DFT results

Q: What does RPA@r2SCAN give for Zr5Tl (space group Amm2)?
A: The energy relative to the Cmmm structure is 59.18 meV/atom.

Task: estimate the HSE06 result for U3O8 (space group P-62m) (started as Amm2) (remark: doubtful: it includes the strain energy of another functional's geometry).
Answer: energy relative to the Cmmm structure 42.57 meV/atom

Q: What does optB88-vdW give for CrCo5 (space group P4/mmm, #123) (remark: doubtful: it includes the strain energy of another functional's geometry)?
A: The energy relative to the Cmmm structure is 18.65 meV/atom.

Task: estimate the SevenNet-l3i5 (machine-learned potential) result for Pt5Cu (space group P4/mmm).
Answer: energy relative to the Cmmm structure -15.74 meV/atom

Task: estimate the OFR2 result for Ti3Mo5 (space group Pbam, #55) (remark: doubtful: it includes the strain energy of another functional's geometry).
Answer: energy relative to the Cmmm structure 40.10 meV/atom

Task: estimate the TPSS result for Ta2O5 (space group I4/mmm).
Answer: energy relative to the Cmmm structure 130.2 meV/atom

Q: What does LDA give for NbSi (space group Amm2, #38) (remark: doubtful: it includes the strain energy of another functional's geometry)?
A: The energy relative to the Cmmm structure is -21.25 meV/atom.